[r2SCAN on HSE06 geometries] β-gallium(III) oxide, complex formed by Ga-site Mg and O-site C, charge +2, spin 1/2, on the O site with 3 Ga at a mean 1.91 Å and the Ga site with 6 O at a mean 2.00 Å, about C1 symmetry, nucleus: Ga with 4 O at 1.79 to 1.94 Å, 2.67 Å from the atom with the most spin: C_Q(⁶⁹Ga) = 36.8 MHz, local spin population from Voronoi analysis = 0.008 electrons
[DFT-HSE06] wurtzite gallium(III) nitride (P63mc), complex formed by a N vacancy and Ga-site Mn, charge 0, spin 5/2, about Cs symmetry, nucleus: Ga with 4 N at 1.92 to 1.97 Å, 3.25 Å from the atom with the most spin, mean of 2 alike: C_Q(⁶⁹Ga) = -8.70 MHz, electric field gradient asymmetry parameter = 0.45, local spin population from Voronoi analysis = 0.007 electrons, s contribution to the site's PAW-sphere spin magnetisation = 0.002 electrons, l = 1 component of the spin population in the atom's PAW sphere = 0.003 electrons, atomic d spin population ρ_d (PAW sphere) = 0.001 electrons